Simulation summary

Compound & Case & Method & Remark & Energy relative to 0.5 perovskite BaTiO3 + 0.5 perovskite NaTaO3 [meV per formula unit] \\
\hline
perovskite BaTiO3 with 4 Na for Ba and 4 Ta for Ti in 8 formula units & one quasi-random cell, stress-free & HSE06 on r²SCAN+rVV10 geometries & not checked against measurements & 109.2 \\